Within r²SCAN+rVV10, the reaction SiH3CH3(g) → SiH2CH3* + H* (dissociative adsorption; SiH2CH3 goes to the Ge atom and H to the Si atom) at the two atoms of one dimer (bare Si and bare Ge) on clean silicon (001) surface with a 2×1 reconstruction (2.36 nm² cell) is found to have a length of the newly formed Si-Ge bond in the product of 2.38 Å and a length of the newly formed H-Si bond in the product of 1.49 Å.